Compound	Symmetry	System	Functional	Remark	Result
monoclinic HfO2	P21/c	C on O's site next to In on Hf's site, charge 0, spin 1/2, on the O site with 3 Hf at a mean 2.08 Å, about C1 symmetry, nucleus: C with 1 O at 1.45 Å, 1 In at 2.10 Å and 1 Hf at 2.24 Å, part of the defect and with the most spin	HSE06	-	carbon-13 contact hyperfine coupling 100 MHz; axial component b of the carbon-13 hyperfine tensor (A∥ = a + 2b) 67.6 MHz; integrated spin magnetization in the atom's Voronoi volume 0.754 electrons; s contribution to the site's PAW-sphere spin magnetisation 0.027 electrons; site-projected net spin of p character (PAW sphere) 0.370 electrons
wurtzite GaN	-	substitutional Be impurity at the Ga site complexed with a substitutional Ca impurity at the Ga site, N↑ − N↓ equivalent to 0 μB at q = 0 and 1 μB at q = -1	HISS	this method missed its lab check	acceptor ionization energy (0/−) 1.06 eV; transition level ε(0/−) measured down from the CBM 3.00 eV